compound, space group, case, theory, remark, substitution energy [eV]
CaScPt2Ga2, P-3m1, "Hf substituting for Sc, 1 in 6", r²SCAN, -, 0.36
stannite Cu2ZnSnSe4, -, "Al on the Cu site, 1 in 8", optPBE-vdW, doubtful: it includes the strain energy of another functional's geometry, -0.71
orthorhombic ZrPd3Ge2, Pmc2_1, "Ti on the Zr site, 1 in 4", SevenNet-0 (machine-learned potential), -, 0.50
tetragonal La4Ag3Sn, I4/mmm, "In on the Sn site, 1 in 4", r²SCAN, -, 0.57
TiW2, Fd-3m, "V substituting for Ti, 1 in 8", GGA-PBEsol, -, 1.08
monoclinic Hf2VPd2Ni2As4, Pm, "In on the Pd site (10-fold site), 1 in 6", vdW-DF2, doubtful: it includes the strain energy of another functional's geometry, 2.21
rhombohedral InAl2P3, R3, "Pb on the Al site (site 1 of 2), 1 in 16", r²SCAN, -, 2.79
hexagonal Hf5Ge3, P6_3/mcm, "In on the Hf site (8-fold site), 1 in 20", GGA-PBEsol, -, 2.21
tetragonal Ti3Cu2Ga, P4/mmm, "Al on the Ga site, 1 in 4", HSE, doubtful: it includes the strain energy of another functional's geometry, 0.14
Ti2Mo3Si4, P21/c, "Sb substituting for Si (next to 4 Mo, 1 Si and 4 Ti), 1 in 16", HSE, -, 2.04
PbFCl-type EuOCl, -, "F on the O site, 1 in 8", optPBE-vdW, doubtful: it includes the strain energy of another functional's geometry, -2.43
hexagonal Ba4SrGaAl5, P-6m2, "In on the Ga site, 1 in 4", HSE, -, -0.46
cubic pyrochlore Ca2Nb2O7, -, "Cu on the Ca site, 1 in 8", GAM, doubtful: it includes the strain energy of another functional's geometry, 5.75
orthorhombic AgAlO2, Pna2_1, "P on the O site (3-fold site), 1 in 16", MACE-MPA-0 (machine-learned potential), -, 4.41
IrP2, P21/c, "Ru substituting for Ir, 1 in 12", optB86b-vdW, doubtful: it includes the strain energy of another functional's geometry, 0.87
monoclinic ordered Mg0.375Zn0.625S0.625Se0.375, Pm, "P on the Se site (site 3 of 3), 1 in 6", r²SCAN, -, 2.37